Simulation summary

tetragonal Co$_4$CuIn$_3$ (P4/mmm, no. 123) by LDA (remark: doubtful: it includes the strain energy of another functional's geometry) => formation energy 0.2 eV per atom
tetragonal Bi$_2$VAsO$_8$ (I$\bar{4}$, no. 82), on the lattice of Y2VAsO8 by HSE06 => onset of strong absorption (10 per μm) 3.433 eV, reflectance at 589 nm 17.55 %, refractive index at 589 nm 2.442, extinction coefficient at 589 nm 0.000, refractive index at 193 nm 2.625, extinction coefficient at 193 nm 0.986
SiGe (P-4m2) by r2SCAN-L => onset of strong absorption (10 per μm) 2.069 eV, reflectance at 589 nm 45.12 %, refractive index at 589 nm 5.028, extinction coefficient at 589 nm 0.560, refractive index at 193 nm 0.847, extinction coefficient at 193 nm 2.677
orthorhombic InCuPbS$_3$ (Cmcm, no. 63) by PET-OMat-S (machine-learned potential) => volume 21 Å³ per atom
orthorhombic HfZr$_2$N (Cmc2$_1$, no. 36), -4.5% biaxial strain in the (010) plane by r²SCAN => lattice constant a 3.087 Å, lattice constant b 17.60 Å, lattice constant c 4.965 Å, density 9.233 g/cm³, mean distance to the nearest neighbour 2.208 Å, shortest distance from N to its first shell of neighbours 2.145 Å
MgInMnCl6 (P312) by HSE06 => density of states within about 0.2 eV of the Fermi level 0.032 states/eV per atom, spin polarisation near the Fermi level -72.28 %, largest spin moment on one atom 4.533 μB
orthorhombic V$_3$PtB$_4$ (Pmmm, no. 47) by PBEsol+DMFT => largest lasting moment of a d shell in the paramagnet 0.321 μB, largest instantaneous moment of a d shell 1.827 μB, mass enhancement of the quasiparticles 1.258
monoclinic Sr$_4$Bi$_3$SbO$_{14}$ (C2/m, no. 12) by r²SCAN => density 6.724 g/cm³, mean distance to the nearest neighbour 2.129 Å, lattice constant a 13.24 Å, lattice constant b 7.741 Å, lattice constant c 7.875 Å, β of the conventional cell 125.9 °
monoclinic K$_4$Co$_7$O$_{16}$ (P2$_1$, no. 4) by r²SCAN => calculated band gap 0.1 eV
hexagonal Pt$_5$Au (P$\bar{6}$2m, no. 189) by PBEsol => bulk modulus 260 GPa
rhombohedral BSe (R3m, no. 160) by rev-vdW-DF2 => elastic constant C33 34.91 GPa, elastic constant C44 9.97 GPa, Poisson's ratio (Hill average) 0.201
Cd2ZnSSe2 (Cmc21), +2.4% uniaxial strain along [100], other dimensions held by HSE06 => calculated smallest direct gap 1.940 eV, energy relative to the unstrained cell 3.406 meV/atom, uniaxial stress, positive in tension 2.010 GPa
MgAgAs-type TiPtGe, +1.5% uniaxial strain along [110] by PBEsol (remark: doubtful) => electron effective mass 0.54 electron masses
tetragonal NaAgCrO$_4$ (I$\bar{4}$, no. 82) by r²SCAN => electron effective mass 1.35 electron masses
triclinic C$_{14}$H$_8$Fe$_2$N$_6$O$_4$S$_4$ (P$\bar{1}$, no. 2), at 4 GPa by TM => calculated band gap 1.2 eV
trigonal GaB$_5$P$_6$ (P3m1, no. 156), -1.5% biaxial strain in the (10-10) plane by PBEsol => volume 12 Å³ per atom
tetragonal NiCo$_6$Al (P4/mmm, no. 123) by r²SCAN => volume 11 Å³ per atom
orthorhombic SnSi$_6$C$_7$ (Imm2, no. 44) by PET-OMat-S (machine-learned potential) => bulk modulus 190 GPa
hexagonal ordered Sn$_2$CTe$_{0.5}$Se$_{0.5}$ (P$\bar{6}$m2, no. 187), at 3 GPa by PBEsol => density of states within about 0.2 eV of the Fermi level 0.388 states/eV per atom
monoclinic In$_3$Al$_2$Ga$_2$N$_2$As$_5$ (Cm, no. 8) by r2SCAN+D3(BJ)-ATM => formation energy -0.4 eV per atom
Co3Pt2Pd2Ni (P-4m2) by r²SCAN => calculated band gap 0.0 eV
tetragonal Ca$_4$Zr$_3$O$_{10}$ (I4/mmm, no. 139) by MACE-MPA-0 (machine-learned potential) => lowest optical phonon at the zone centre (negative if imaginary) -159.2 cm⁻¹
rhombohedral Ba$_2$ScBiO$_6$ (R$\bar{3}$, no. 148), on the lattice of Pb2ScBiO6 by TPSS => electron effective mass 0.54 electron masses
orthorhombic Cu$_3$AsS$_3$Se (Amm2, no. 38) by vdW-DF2 (remark: doubtful: it includes the strain energy of another functional's geometry) => energy relative to the Cm order 1.179 meV/atom